{"compound": "MoI4 adsorbed on Si-terminated tetragonal MoSi2(112) precovered with 4.0 N(CH3)2 per nm²", "system": "1.24 nm² cell", "method": "optB88-vdW//rev-vdW-DF2", "remark": "the same calculation in rev-vdW-DF2 missed its lab check on clean surfaces; it may split as it lands", "adsorption energy ΔE_ads (exothermic negative) [eV]": -0.82}
{"compound": "NH2 adsorbed on a bare InAs(110) slab", "system": "molecular adsorption, coverage 0.64 nm⁻²", "method": "HSE06-D3//r2SCAN+rVV10", "remark": "the same calculation in r2SCAN+rVV10 missed its lab check", "adsorbate binding energy E_b (more negative = stronger binding) [eV]": -1.44}
{"compound": "MeCpPtMe3/Rh(111) (clean surface)", "system": "molecular adsorption, coverage 1.01 nm⁻²", "method": "r2SCAN+rVV10", "remark": "this method missed its lab check; partly dissociated, with a bond stretched by over 18%", "adsorbate binding energy E_b (more negative = stronger binding) [eV]": -2.95}
{"compound": "MoCl5 adsorbed on the Si-terminated Mo3Si(110) surface pre-covered by 14.8 H nm⁻²", "system": "slab area 1.35 × 10⁻¹⁴ cm² per cell", "method": "RPBE//rev-vdW-DF2", "remark": "the same calculation in rev-vdW-DF2 missed its lab check on clean surfaces; the layer rearranges into a higher form than its reference, and a lower one may exist", "adsorption energy ΔE_ads (exothermic negative) [eV]": -1.35}
{"compound": "SiMe3(NHSiMe3) adsorbed on fluorinated bixbyite In2O3(111), with 3.4 bridging F per nm²", "system": "molecular adsorption, coverage 0.56 nm⁻²", "method": "rev-vdW-DF2//r2SCAN+rVV10", "remark": "not checked against measurements", "adsorbate binding energy E_b (more negative = stronger binding) [eV]": -0.81}
{"compound": "CH3NCH2 adsorbed on Pt(111)", "method": "optB88-vdW//rev-vdW-DF2", "remark": "the same calculation in rev-vdW-DF2 missed its lab check", "adsorption energy ΔE_ads (exothermic negative) [eV]": -1.55, "E_form (ref. CH4(g), NH3(g), H2(g)) [eV]": 1.49}
{"compound": "octafluorocyclobutane adsorbed on amorphous HfO2 with 6.7 F per nm²", "system": "molecular adsorption, coverage 0.84 nm⁻²", "method": "HSE06-D3//r2SCAN+rVV10", "remark": "not checked against measurements; one small patch, and a learned potential made the glass; the surface is metastable, as it has a lower form", "adsorbate binding energy E_b (more negative = stronger binding) [eV]": -0.56}
{"compound": "H2 on the clean rutile TiO2(110) surface", "system": "molecular adsorption, coverage 0.87 nm⁻²", "method": "ωB97M-V//r2SCAN+rVV10", "remark": "depends on the slab's thickness", "adsorbate binding energy E_b (more negative = stronger binding) [eV]": -0.20}
{"compound": "HNMe2 adsorbed on fluorinated α-Al2O3(0001), with 5.1 terminal F and 5.1 bridging F per nm²", "system": "coverage 0.73 per nm², intact", "method": "r2SCAN+rVV10", "remark": "not checked against measurements; a bond of the surface opens", "adsorbate binding energy E_b (more negative = stronger binding) [eV]": -1.95}
{"compound": "MoBr4 adsorbed on O-precovered Mo(110) with 10.7 O atoms per nm²", "system": "slab area 1.12 × 10⁻¹⁴ cm² per cell", "method": "r2SCAN+rVV10//rev-vdW-DF2", "remark": "the same calculation in rev-vdW-DF2 missed its lab check on clean surfaces; a bond is so stretched that an adsorbate may be little more than its pieces; the layer rearranges into a higher form than its reference, and a lower one may exist; it may split as it lands; the layer has a lower arrangement that the search missed", "adsorption energy ΔE_ads (exothermic negative) [eV]": -3.26}
{"compound": "Pt(CH3)2(CO)2 adsorbed on Si-terminated PtSi(011) (axes b < a < c) precovered with 15.8 Si per nm²", "system": "1.58 nm² cell", "method": "rev-vdW-DF2", "remark": "this method missed its lab check on clean surfaces; the surface itself rearranges; the search may have missed a lower arrangement of the layer", "adsorption energy ΔE_ads (exothermic negative) [eV]": -1.08}
{"compound": "Ru(CO)4* on Al-terminated RuAl(100) precovered by CH3CH(CH2)CH3* at 1.9 nm⁻²", "system": "slab area 1.07 × 10⁻¹⁴ cm² per cell", "method": "r2SCAN+rVV10//rev-vdW-DF2", "remark": "the same calculation in rev-vdW-DF2 missed its lab check on clean surfaces; an adsorbed state may be short-lived; it may split as it lands", "adsorption energy ΔE_ads (exothermic negative) [eV]": -3.26, "shift in adsorption energy vs. the clean surface (positive if weaker) [eV]": -0.12}
{"compound": "Al(C2H5)3 adsorbed on Al/Ni-terminated NiAl(110) precovered with 3.0 Me-amd per nm²", "system": "1.64 nm² cell, Me-amd: N,N'-dimethylacetamidinate", "method": "rev-vdW-DF2", "remark": "this method missed its lab check on clean surfaces", "adsorption energy ΔE_ads (exothermic negative) [eV]": -0.56}
{"compound": "Ru(Me-amd)2(CO)2 adsorbed on Ru(0001) precovered with 4.4 C2H5 per nm²", "system": "1.59 nm² cell, Me-amd: N,N'-dimethylacetamidinate", "method": "RPBE//rev-vdW-DF2", "remark": "the same calculation in rev-vdW-DF2 missed its lab check on clean surfaces; the layer rearranges into a higher form than its reference, and a lower one may exist; the search may have missed a lower arrangement of the layer", "adsorption energy ΔE_ads (exothermic negative) [eV]": 2.71}
{"compound": "CH4 on the bare Ge(111) (2×2) adatom–rest-atom surface", "system": "molecular adsorption, coverage 0.60 nm⁻²", "method": "rev-vdW-DF2//r2SCAN+rVV10", "remark": "the same calculation in r2SCAN+rVV10 missed its lab check", "adsorbate binding energy E_b (more negative = stronger binding) [eV]": -0.16}
{"compound": "atomic I on mixed-terminated (Co/Si) CoSi(100) precovered with 3.4 CO species per nm²", "system": "slab area 1.17 × 10⁻¹⁴ cm² per cell", "method": "RPBE//rev-vdW-DF2", "remark": "the same calculation in rev-vdW-DF2 missed its lab check on clean surfaces", "adsorption energy ΔE_ads (exothermic negative) [eV]": -2.18, "shift in adsorption energy vs. the clean surface (positive if weaker) [eV]": 0.01}